Calculated properties

According to DFT-r2SCAN, Cu at the Co position in hexagonal WCoP2 (P63/mmc, #194) (1/8 substitution) has a N(E) within ~0.4 eV of EF of 0.355 states/eV per atom.
At the DFT-r2SCAN level, neutral antisite Mg on the Ir sublattice (4-fold site) in tetragonal AlIr5Mg2B2 (P4/mbm, #127) (40 atoms/cell) shows a N(E) within ~0.4 eV of EF of 0.235 states/eV per atom.
According to DFT (LDA), Sn substituting for Ga in CaZn3Ga (I4mm) (1 in 5) has a N(E) within ~0.4 eV of EF of 0.388 states/eV per atom.
According to DFT-HSE06, a neutral Rh-site vacancy (4-fold site) in tetragonal PdRh5Se8 (I-4m2, #119) (28 atoms/cell) has a N(E) within ~0.4 eV of EF of 0.409 states/eV per atom.
According to DFT-PBEsol, cubic RuMnCrSb (F-43m, #216) (remark: doubtful) has a N(E) within ~0.4 eV of EF of 0.526 states/eV per atom, a degree of spin polarisation around EF of 72.75 % and a largest local magnetic moment (spin contribution) of 3.196 μ_B.
According to DFT-HSE06, Co at the Ge position in A15 Mo3Ge (Co doping level: 25%) has a N(E) within ~0.4 eV of EF of 0.427 states/eV per atom, a degree of spin polarisation around EF of -7.15 %, a net spin magnetization integrated over the cell of 2.658 μ_B and a largest local magnetic moment (spin contribution) of 2.361 μ_B.
At the optPBE-vdW level, a neutral C-site vacancy (next to 6 Hf) in trigonal Hf3ZrC2Sn2 (P3m1, #156) (32 atoms/cell) shows a N(E) within ~0.4 eV of EF of 0.444 states/eV per atom.
According to MS2, L12 Ir3Ti (Pm-3m, #221) has a N(E) within ~0.4 eV of EF of 0.721 states/eV per atom.
According to r²SCAN+D3(BJ)-ATM, orthorhombic AlZr4N2 (Cmcm, #63) has a N(E) within ~0.4 eV of EF of 0.386 states/eV per atom.
At the DFT-r2SCAN level, neutral antisite Mn on the Cu sublattice in tetragonal GaCu2Mn (P4/mmm, #123) (32 atoms/cell) shows a N(E) within ~0.4 eV of EF of 0.391 states/eV per atom, a degree of spin polarisation around EF of -7.06 %, a net spin magnetization integrated over the cell of 4.122 μ_B and a largest local magnetic moment (spin contribution) of 3.774 μ_B.
At the DFT-r2SCAN level, Cd at the Mg position (next to 6 Ga and 6 Mg) in hexagonal GaMg2 (P-62m, #189) (1/24 substitution) shows a N(E) within ~0.4 eV of EF of 0.380 states/eV per atom.
According to DFT-PBEsol, a neutral Sn-site vacancy in a sheet of Sn2NbS6 (36 atoms/cell) has a N(E) within ~0.4 eV of EF of 0.486 states/eV per atom.
At the SG4 level, tetragonal NiFeZr4 (I422, #97) shows a N(E) within ~0.4 eV of EF of 1.156 states/eV per atom.
According to r²SCAN+SOC, La at the Ba position in tetragonal Al4Ga3Ba (P4/mmm, #123) (1/4 substitution) has a N(E) within ~0.4 eV of EF of 0.261 states/eV per atom.
According to DFT-r2SCAN, trigonal Al2Nb3ZrC2 (P3m1, #156) has a N(E) within ~0.4 eV of EF of 0.347 states/eV per atom.
According to DFT-r2SCAN, Ni substituting for Fe in Y2FeIr4P3 (P-4m2) (1 in 4) has a N(E) within ~0.4 eV of EF of 0.283 states/eV per atom, a degree of spin polarisation around EF of 2.91 %, a net spin magnetization integrated over the cell of 8.827 μ_B and a largest local magnetic moment (spin contribution) of 2.863 μ_B.
At the DFT-PBEsol level, a neutral Cu-site vacancy (site 1 of 2) in tetragonal AlCu3Te4 (I-42m, #121) (32 atoms/cell) shows a N(E) within ~0.4 eV of EF of 0.587 states/eV per atom.
At the DFT-HSE06 level, a neutral Cu-site vacancy in tetragonal AlCuPt2 (I4/mmm, #139) (32 atoms/cell) shows a N(E) within ~0.4 eV of EF of 0.220 states/eV per atom.
At the MGGAC level, tetragonal V2Sc2GeSi (P4mm, #99) shows a N(E) within ~0.4 eV of EF of 0.630 states/eV per atom, a degree of spin polarisation around EF of 11.22 % and a largest local magnetic moment (spin contribution) of 0.241 μ_B.
At the DFT-r2SCAN level, the neutral H interstitial in tetragonal Ag2Pd5Zr (I4/mmm, #139) (32 atoms/cell) shows a N(E) within ~0.4 eV of EF of 0.331 states/eV per atom.
At the DFT-HSE06 level, La at the Sr position in orthorhombic Al4NiPt3Sr2 (C222, #21) (1/6 substitution) shows a N(E) within ~0.4 eV of EF of 0.426 states/eV per atom.
According to DFT-r2SCAN, Gd at the Ba position in orthorhombic Cu3BaO4 (Cmmm, #65) (1/4 substitution) has a N(E) within ~0.4 eV of EF of 0.167 states/eV per atom, a degree of spin polarisation around EF of -14.39 % and a largest local magnetic moment (spin contribution) of 6.973 μ_B.
According to DFT-HSE06, Au substituting for Pd (site 1 of 4) in Hf2Pd9Sn (P4/mmm) (1 in 18) has a N(E) within ~0.4 eV of EF of 0.193 states/eV per atom.
At the DFT-r2SCAN level, Nb at the Zr position in rhombohedral InZrSeS (R3m, #160) (1/7 substitution) shows a N(E) within ~0.4 eV of EF of 0.411 states/eV per atom.